Computed values

Crystal, Space group, Case, Theory, Remark, Result
Sn7GeO16, Immm, self-trapped hole, r2SCAN, -, energy gain upon self-trapping 0.26 eV; trap level above the valence band edge 1.24 eV; energy cost of the lattice distortion 0.98 eV; barrier height for site-to-site hopping 0.26 eV
Bi3(TeO6)(BO3), "P6_3, #173", self-trapped hole (STH), r2SCAN, -, energy gain upon self-trapping 0.33 eV; trap level above the valence band edge 1.10 eV; energy cost of the lattice distortion 0.77 eV; barrier height for site-to-site hopping 0.09 eV
calcium indate, "Fd-3m, #227", electron trapped by its own lattice distortion, r2SCAN, no self-trapped carrier was found, energy gain upon self-trapping 0.00 eV
Al2Te5, "C2/m, #12", self-trapped hole (STH), r²SCAN+rVV10, no self-trapped carrier was found, energy gain upon self-trapping 0.00 eV